transition-state theory on rev-vdW-DF2//r2SCAN+rVV10 run on α-cristobalite SiO2(101) surface with 4.9 Cl atoms per nm², reaction Ru(tmm)(CO)3 → Ru(tmm)(CO)2* + CO (Ru(tmm)(CO)3 = tricarbonyl(trimethylenemethane)ruthenium), at a gas pressure of 10 Pa, in a 1.63 nm² simulation cell (remark: this method missed its lab check on sticking probabilities) finished: common logarithm of the net per-site reaction rate in s⁻¹ at 150 °C, competition from other reactions ignored = -17.1, common logarithm of the net per-site reaction rate in s⁻¹ at 250 °C, competition from other reactions ignored = -13.7, common logarithm of the net per-site reaction rate in s⁻¹ at 350 °C, competition from other reactions ignored = -11.3, common logarithm of the net per-site reaction rate in s⁻¹ at 450 °C, competition from other reactions ignored = -9.6